Computed values

At the r2SCAN level, layered hexagonal (held flat) AlN with Zn on 16.7% of the cation sites and Si on 16.7% of the cation sites (clamped to the wurtzite phase's (0001) plane at +2% biaxial strain, one quasi-random Al32Zn8Si8N48 cell) (remark: the same calculation in HSE06 missed its lab check) shows a computed VBM–CBM gap (counting any defect levels) of 2.9 eV.
At the HSE06 on r2SCAN+rVV10 geometries level, an α-In2Se3-like Ga2Te3 homobilayer in AbBcA BaCcB registry (bottom layer tetrahedral side down, top layer tetrahedral side up) (site order: bottom to top, uppercase = anion) (remark: not checked against measurements; a layer's own planes slip at some shifts, so it may keep its form only by symmetry) shows a computed VBM–CBM gap of 0.6 eV.
At the HSE06 on r2SCAN+rVV10 geometries level, the polar Pca2₁ phase of ZrO2 with 6.25 cat.% Tm and compensating vacancies on 1.56% of O sites (0 GPa, one Zr30Tm2O63 quasirandom supercell, spatially uniform +P to −P switching, cross-plane oxygen motion through Pbcm) (remark: 4f levels left out) shows a computed VBM–CBM gap (at the transition state) of 4.6 eV.
According to HSE06 on r2SCAN+rVV10 geometries, rutile TiO2 with 1 Zn for Ti and 2 interstitial H in 16 formula units (lowest arrangement found, stress-free, space group P-1) (remark: not checked against measurements; the rutile cell can't hold a distortion that may lower it) has a computed VBM–CBM gap of 3.6 eV.
According to LDA, 6-layer AbACaCAbABcBCaCAbA WSe2 (site order: bottom to top, uppercase = anion) (remark: not checked against measurements) has a computed VBM–CBM gap of 0.9 eV.
According to HSE06 on r2SCAN+rVV10 geometries, Pca21-phase ZrO2 with magnesium on 3.12% of its cation sites, 1.56% of its O sites vacant to compensate and a further 3.12% vacant without compensation (zero stress, one Zr31MgO61 special quasirandom structure (SQS)) (remark: not checked against measurements) has a computed VBM–CBM gap (counting any defect levels) of 2.2 eV.
At the HSE06 on r2SCAN+rVV10 geometries level, an antiparallel bilayer of GaSe-type InS on ZrSe2 in AbC BaaB stacking (sites lettered from the bottom, anions in capitals, strained to a common lattice) (remark: not checked against measurements) shows a computed VBM–CBM gap of 1.3 eV.
According to PBEsol, orthorhombic antipolar HfO2 (space group No. 61, Pbca) containing titanium on 6.25% of its cation sites (polar-phase (001) in-plane lattice, ε∥ = +1%, this phase in its lowest-energy epitaxial orientation, single quasirandom Hf30Ti2O64 supercell) (remark: not checked against measurements) has a computed VBM–CBM gap (counting any defect levels) of 3.0 eV.
At the HSE06 on r2SCAN+rVV10 geometries level, a (001)-stacked superlattice of perovskite-structured CaTiO3 and CaHfO3 (m = 1 and n = 1 cation layers, stress σ = 0, P21) (remark: not checked against measurements) shows a computed VBM–CBM gap of 4.2 eV.
According to HSE06, tetragonal (P42/nmc) HfO2 co-doped with 12.5 at.% Sc and 6.25 at.% W (cation basis) (zero stress, one Hf26Sc4W2O64 special quasirandom structure (SQS)) (remark: not checked against measurements; the tetragonal cell is distorted, and is tetragonal only on average) has a computed VBM–CBM gap (counting any defect levels) of 4.6 eV.
At the HSE06 on r2SCAN+rVV10 geometries level, wurtzite AlN with 8.33% Mg and 8.33% Hf on the cation sublattice ((0001)-oriented film at 0% biaxial strain, single Al40Mg4Hf4N48 special quasirandom structure, lowest unconstrained polarization-switching path found for 48 formula units) shows a computed VBM–CBM gap (at the transition state) of 3.9 eV.
At the HSE06 on r2SCAN+rVV10 geometries level, wurtzite GaN with 16.7% Ca and 16.7% Zr on the cation sublattice ((0001) film, in-plane biaxial strain 0%, a single quasi-random Ga32Ca8Zr8N48 configuration) (remark: this method missed its lab check) shows a computed VBM–CBM gap (counting any defect levels) of 2.5 eV.
At the HSE06 on r2SCAN+rVV10 geometries level, polar orthorhombic (Pca21) Hf0.5Zr0.5O2 with C on 3.12% of the anion sites and compensating vacancies on 3.12% of the O sites (stress-free, one quasi-random Hf16Zr16C2O60 cell, uniform polarization reversal with the polar and spacer layers swapping roles) shows a computed VBM–CBM gap (at the transition state) of 3.3 eV.
According to HSE06 on r2SCAN+rVV10 geometries, the P21/c monoclinic phase of HfO2 with Y dopants on 3.12% of cation sites and V co-dopants on 3.12% (zero stress, one Hf30YVO64 special quasirandom structure (SQS)) (remark: not checked against measurements) has a computed VBM–CBM gap (counting any defect levels) of 2.9 eV.
According to HSE06 on r2SCAN+rVV10 geometries, monoclinic Hf0.5Zr0.5O2, space group P21/c, doped with europium (12.5% of cation sites) and containing 3.12% compensating oxygen vacancies (zero stress, one Hf14Zr14Eu4O62 special quasirandom structure (SQS)) (remark: not checked against measurements; 4f levels left out) has a computed VBM–CBM gap (counting any defect levels) of 5.2 eV.
According to PBEsol, Sr-Nb co-doped Pbcn HfO2 (3.12 cat.% Sr, 6.25 cat.% Nb) (zero stress, one Hf29Nb2SrO64 special quasirandom structure (SQS)) (remark: not checked against measurements) has a computed VBM–CBM gap (counting any defect levels) of 3.6 eV.
According to HSE06 on r2SCAN+rVV10 geometries, Hf0.5Zr0.5O2 (polar orthorhombic, No. 29) doped with Zn and W on 6.25% and 6.25% of the cation sites respectively (at zero stress, one Hf14Zr14Zn2W2O64 SQS realization, spatially uniform switching, roles of polar and spacer layers exchanged) (remark: another path to the same state is lower) has a computed VBM–CBM gap (at the transition state) of 4.2 eV.
At the HSE06 on r2SCAN+rVV10 geometries level, the polar Pca2₁ phase of HfO2 with 6.25 cat.% Er and compensating vacancies on 1.56% of O sites (uniform cation-plane-crossing switching path through Pbcm (oxygen crosses), (111) film, ε_biax = -2%, one quasirandom Hf30Er2O63 cell) (remark: 4f levels left out) shows a computed VBM–CBM gap (at the transition state) of 4.7 eV.
At the PBEsol level, layered hexagonal (held flat) ZnO with Cd on 25% of the cation sites (clamped to the wurtzite phase's (0001) plane at -3% biaxial strain, one quasi-random Zn36Cd12O48 cell) (remark: the same calculation in HSE06 missed its lab check) shows a computed VBM–CBM gap (counting any defect levels) of 0.4 eV.
At the HSE06 on r2SCAN+rVV10 geometries level, wurtzite AlN with 16.7% Ca and 16.7% Ti on the cation sublattice ((0001)-oriented film at -3% epitaxial strain, biaxial, one Al32Ca8Ti8N48 special quasirandom structure, uniform switching through the hexagonal layered (h-BN-type) phase) shows a computed VBM–CBM gap (at the transition state) of 2.4 eV.
According to r2SCAN+rVV10, 4-layer GaSe with AbbA BccB CbbC BccB stacking (site order: bottom to top, uppercase = anion) (remark: not checked against measurements) has a computed VBM–CBM gap of 1.7 eV.
According to HSE06 on r2SCAN+rVV10 geometries, polar orthorhombic (Pca21) ZrO2 with Ga on 6.25% of the cation sites and compensating vacancies on 1.56% of the O sites ((001) film at +2% biaxial strain, one quasi-random Zr30Ga2O63 cell, uniform polarization reversal with oxygen crossing the cation planes, through Pbcm) has a computed VBM–CBM gap (at the transition state) of 4.7 eV.
According to HSE06 on r2SCAN+rVV10 geometries, polar orthorhombic (Pca21) Hf0.5Zr0.5O2 (uniform cation-plane-crossing switching path through Pbcm (oxygen crosses), (101) film, ε_biax = 0%, one quasirandom Hf16Zr16O64 cell) has a computed VBM–CBM gap (at the transition state) of 5.7 eV.
According to HSE06 on r2SCAN+rVV10 geometries, tetragonal (P42/nmc) Hf0.5Zr0.5O2 co-doped with 12.5 at.% Sc and 6.25 at.% W (cation basis) (zero stress, one Hf13Zr13Sc4W2O64 special quasirandom structure (SQS)) (remark: not checked against measurements; the tetragonal cell is distorted, and is tetragonal only on average) has a computed VBM–CBM gap (counting any defect levels) of 4.6 eV.
According to HSE06 on r2SCAN+rVV10 geometries, rutile TiO2 codoped with 2 Sc_Ti and 1 Mo_Ti per 16 f.u. (lowest-energy arrangement found, fully relaxed cell, Fmm2) (remark: not checked against measurements; the rutile cell can't hold a distortion that may lower it; functionals give different space groups) has a computed VBM–CBM gap of 3.1 eV.
At the HSE06 on r2SCAN+rVV10 geometries level, the polar Pca2₁ phase of Hf0.5Zr0.5O2 with 3.12 cat.% Be and compensating vacancies on 1.56% of O sites (biaxially strained (+2%) (001) film, single Zr16Hf15BeO63 SQS, coherent polarization reversal by exchange of the polar and nonpolar spacer layers) shows a computed VBM–CBM gap (at the transition state) of 5.4 eV.
According to HSE06 on r2SCAN+rVV10 geometries, Tm-substituted Pbca Hf0.5Zr0.5O2 (antipolar orthorhombic), Tm/(all cations) = 12.5%, compensating O vacancy site fraction = 3.12% (zero stress, one Hf14Zr14Tm4O62 special quasirandom structure (SQS)) (remark: not checked against measurements; 4f levels left out) has a computed VBM–CBM gap (counting any defect levels) of 5.3 eV.
According to HSE06 on r2SCAN+rVV10 geometries, AlN:B,Y (4.17 and 4.17 cat%, respectively), layered hexagonal structure with the layers fixed flat (zero stress, one Al44B2Y2N48 special quasirandom structure (SQS)) (remark: this method missed its lab check) has a computed VBM–CBM gap (counting any defect levels) of 4.0 eV.
At the HSE06 on r2SCAN+rVV10 geometries level, monoclinic ZrO2, space group P21/c, doped with yttrium (12.5% of cation sites) and containing 3.12% compensating oxygen vacancies (polar-phase (111) in-plane lattice, ε∥ = +2%, this phase in its lowest-energy epitaxial orientation, single quasirandom Zr28Y4O62 supercell) (remark: not checked against measurements) shows a computed VBM–CBM gap (counting any defect levels) of 5.1 eV.
At the HSE06 on r2SCAN+rVV10 geometries level, vacancy-compensated, anion-doped Pca2₁ ZrO2 with N on 3.12% of anion sites and 1.56% of O sites empty (in-plane lattice fixed to that of the (001)-oriented polar phase under +2% biaxial strain, own lowest-energy orientation, Zr32O61N2 supercell) (remark: not checked against measurements) shows a computed VBM–CBM gap (counting any defect levels) of 4.6 eV.